{"compound": "MgCdZnSe₃", "space_group": "P3m1", "system": "point defect As_Se (next to 1 Cd and 3 Mg), 1/12 substitution", "method": "PBEsol+D3(BJ)", "remark": "doubtful: the moment doesn't fit the electron count, so bands are partly filled on this k-mesh", "net spin magnetisation per cell [μ_B]": 0.742, "max. atomic spin moment ms [μ_B]": 0.210}
{"compound": "MnSnSe₄", "space_group": "C2/m", "system": "ultrathin sheet, 2-layer slab", "method": "r²SCAN", "remark": "doubtful: the average over energy may be far from the value at the Fermi level itself, and can even change the other way", "density of states within about 0.2 eV of the Fermi energy [states/eV per atom]": 0.170, "spin polarisation near the Fermi level [%]": 41.92}
{"compound": "CaSnBr₄", "space_group": "C2/m", "method": "r²SCAN0", "theoretical widest DOS gap near the Fermi level EF [eV]": 4.207, "theoretical gap between the highest occupied and lowest unoccupied levels [eV]": 4.207}
{"compound": "Sr₂PdZn(112̄0) surface", "space_group": "R3m", "system": "d_slab = 4.4 Å", "method": "r²SCAN+SOC", "remark": "doubtful: it includes the strain energy of another functional's geometry", "surface energy per unit area [J/m^2]": 0.60}
{"compound": "Sc₆RuGa₂(101̄0) surface", "space_group": "P6̄2m", "system": "d_slab = 19.8 Å", "method": "HSE12", "theoretical energy band gap [eV]": 0.00}
{"compound": "SrIn₂I₄(100) surface", "space_group": "C2/m", "system": "d_slab = 12.2 Å", "method": "HSE06", "CBM depth below vacuum [eV]": 2.98}
{"compound": "Ru₂CuAl₆(100) surface", "space_group": "C2/m", "system": "d_slab = 8.4 Å", "method": "r²SCAN", "density of states within about 0.2 eV of the Fermi energy [states/eV per atom]": 0.334}
{"compound": "ScInAlN3", "space_group": "C2/c", "method": "PBEsol", "remark": "without LO-TO splitting", "highest optical phonon frequency at Γ [cm⁻¹]": 650}